silicon carbodiimide nitride (Aea2, #41), chromium substitutional on silicon (Cr_{Si})
functional: r²SCAN
Bader charge of the Cr atom (defect charge +2): 1.95 e
Bader charge of the Cr atom (defect charge +1): 1.91 e
Bader charge of the Cr atom (defect charge 0): 1.84 e
Bader charge of the Cr atom (defect charge -1): 1.69 e
Bader charge of the Cr atom (defect charge -2): 1.39 e

InAlP2 (P-4m2), interstitial Cr
functional: r²SCAN
Bader charge of the Cr atom (defect charge +2): 0.94 e
Bader charge of the Cr atom (defect charge +1): 0.77 e

monoclinic arsenic triselenide, chromium substitutional on arsenic (Cr_{As}), on the 4e site with 3 Se neighbours at a mean 2.42 Å
functional: r²SCAN+rVV10
Bader charge of the Cr atom (defect charge 0): 1.20 e
Bader charge of the Cr atom (defect charge -1): 1.09 e

Al3 In1 P4 (P4̄3m, #215), chromium at an interstitial site (Crᵢ), an ordered alloy
functional: r²SCAN
Bader charge of the Cr atom (defect charge +2): 0.93 e
Bader charge of the Cr atom (defect charge +1): 0.77 e
Bader charge of the Cr atom (defect charge 0): 0.70 e

alpha-GeSe (Pnma), interstitial Cr
functional: r²SCAN+rVV10
Bader charge of the Cr atom (defect charge +3): 1.07 e
Bader charge of the Cr atom (defect charge -1): 0.89 e